{"compound": "L12 VCo₃", "system": "Bi_V defect, site fraction 1/8", "method": "WC", "density of states N(E) averaged over approximately E_F ± 0.4 eV [states/eV per atom]": 1.100}
{"compound": "tetragonal AgHg₂AlS₄(100) surface", "space_group": "I4̄2m", "system": "11.5 Å slab", "method": "LDA", "computed electronic band gap [eV]": 1.10}
{"compound": "Pd2Au2AgCu2", "space_group": "C2/m", "method": "BEEF-vdW", "mean atomic volume [Å³/atom]": 16.0}
{"compound": "monoclinic BaGaGeSb₃", "space_group": "P2₁/m", "method": "optB86b-vdW", "remark": "doubtful: it includes the strain energy of another functional's geometry", "formation energy per atom [eV per atom]": -0.30}